{"compound": "Al4Ga2PN5", "space_group": "C2", "method": "r2SCAN", "mean electron effective mass [m_e]": 0.32}
{"compound": "Hf3V2Se10", "space_group": "P-1", "method": "rVV10", "density of states within about 0.4 eV of the Fermi level [states/eV per atom]": 0.495, "spin polarisation near the Fermi level [%]": 68.71, "largest spin moment on one atom [μB]": 1.290}